formula, theory, remark, Ec − EF at the interface [eV], EF − Ev at the interface [eV]
P63/mmc Nb2AlC(0001) on P-1 In4Sn3O12(001), r²SCAN+rVV10 with HSE06 band edges, this method failed a lab check: a barrier's change between two metals on one substrate, -0.682, 3.46
Fm-3m Rh(111) on P21/m TiS3(001), r²SCAN+rVV10 with HSE06 band edges, this method failed a lab check: a barrier's change between two metals on one substrate, 0.259, 0.827
cubic Sc₃InN(110) on a mullite-type Bi₂Al₄O₉(010) substrate, r²SCAN+rVV10 with HSE06 band edges, this method failed a lab check: a barrier's change between two metals on one substrate, 0.157, 3.70
hexagonal Ti(101̄0) on a SnSe(010) (Cmcm) substrate, r²SCAN+rVV10 with HSE06 band edges, this method failed a lab check: a barrier's change between two metals on one substrate, -0.147, 0.636
Pm-3m LaZn(110) on F-43m CdS(110), r²SCAN+rVV10 with HSE06 band edges, this method failed a lab check: a barrier's change between two metals on one substrate, -0.109, 2.22
cubic LuPd(110) on a fluorite CaF₂(111) substrate, r²SCAN+rVV10 with HSE06 band edges, this method failed a lab check: a barrier's change between two metals on one substrate, 2.18, 7.32
"pyrite-type PdAs₂(100) on a tetragonal LaOF(001) substrate, fit 3", r²SCAN+rVV10 with HSE06 band edges, this method failed a lab check: a barrier's change between two metals on one substrate, 3.74, 2.66
Fm-3m Yb(110) on F-43m ZnS(110), r²SCAN+rVV10 with HSE06 band edges, this method failed a lab check: a barrier's change between two metals on one substrate, 0.956, 2.45
orthorhombic BaPd(010) on a tetragonal Ga₂AsP(112) [zincblende (110)] substrate, r²SCAN+rVV10 with HSE06 band edges, this method failed a lab check: a barrier's change between two metals on one substrate, 0.709, 1.05
fcc Ag(110) on a cubic BAs(110) substrate, r²SCAN+rVV10 with HSE06 band edges, this method failed a lab check: a barrier's change between two metals on one substrate, 1.35, 0.405
cubic LuMg(100) on a monoclinic PaCl₅(110) substrate, r²SCAN+rVV10 with HSE06 band edges, this method failed a lab check: a barrier's change between two metals on one substrate, 0.398, 3.10
cubic Nb₃Pt(111) on a rhombohedral Ca₂AsI(0001) substrate, r²SCAN+rVV10 with HSE06 band edges, this method failed a lab check: a barrier's change between two metals on one substrate, 1.05, 1.05